Mn2Co2SiGe (P-6m2), 1 + 1 superlattice; LDA; calculated energy gap: 0.00 eV
PbMgSnTe<sub>3</sub> (#156); PBEsol; lattice parameter a: 4.407 Å; lattice parameter c: 10.78 Å; density: 6.711 g/cc; average nearest-neighbor distance: 3.071 Å; mean Te–neighbor distance (6 nearest neighbors): 3.118 Å
LaIrAs (#109); SCAN (remark: doubtful: it includes the strain energy of another functional's geometry); E<sub>form</sub>: -1.18 eV atom⁻¹
BaAg2ZnSi (Imm2); M11-L; calculated energy gap: 0.00 eV